Calculated properties

Formula & System & Functional & Remark & Result \\
\hline
initially bare rutile SnO2(110), after adsorbing 0.8 HBr per nm² & 1.29 nm² cell & r2SCAN+rVV10 & from a provisional projection; sensitive to the slab's thickness & mean ICOHP in the starting surface of the tin–oxygen back bonds that remain intact, surface Sn subsequently bonded to 1 added Br -5.00 eV; mean ICOHP per intact Sn–O back bond in the modified surface, surface Sn carrying 1 added Br -4.34 eV \\
reconstructed SrO-terminated tetragonal SrTiO$_3$(001) after hydroxylation, with bridging OH on two Sr and lattice OH, carrying 0.8 adsorbed HF per nm² & A = 1.21 nm² per surface cell & r2SCAN+rVV10 & a rebuilt layer, which a real surface needn't reach; from a provisional projection & mean ICOHP in the starting surface of the strontium–oxygen back bonds that remain intact, surface Sr subsequently bonded to 1 added F -0.75 eV; mean ICOHP per intact Sr–O back bond in the modified surface, surface Sr carrying 1 added F -0.69 eV \\